First-principles data

Calculations on the ionizing electron–In(OH) collision yielding OH⁺ + In + 2e in the gas phase with CCSD(T)//ωB97X-D3(BJ) (remark: not checked against measurements) yield a thermodynamic threshold energy at 0 K of 16.97 eV.
With r2SCAN, we obtain for titanium-site aluminum in Ti5Si3 (pentatitanium trisilicide) (P63/mcm) (the lowest of the inequivalent sites, rich limits set by the pure elements or spontaneous vacancies, ignoring other compounds) (remark: not checked against measurements) a solution energy of Al under Ti-rich conditions, relative to bulk Al of 1.23 eV and a solution energy of Al under Si-rich conditions, relative to bulk Al of -0.07 eV.